| formula | space group | system | functional | remark | electron effective mass [m_e] |
|---|---|---|---|---|---|
| GaAlSb2 | P3m1, No. 156 | - | PBEsol | - | 0.04 |
| anticotunnite rubidium sulfide | - | - | mBJ | - | 0.42 |
| Al5GaAs4Sb2 | P1, No. 1 | (100)-plane biaxial strain: -2% | LDA | - | 0.09 |
| cubic aluminum phosphide | - | - | GLLB-SC | - | 0.34 |
| Sb4Ga3BN8 | Pm, No. 6 | - | PBE | - | 0.72 |
| Cs2TaNbO6 | Pmm2, No. 25 | (001)-plane biaxial strain: -3.6% | r2SCAN | doubtful | 0.57 |
| KMgSb | P4/nmm, No. 129 | (001)-plane biaxial strain: -4.5% | rSCAN | - | 0.18 |
| MgHgCd3S5 | R3m | - | LDA | - | 0.08 |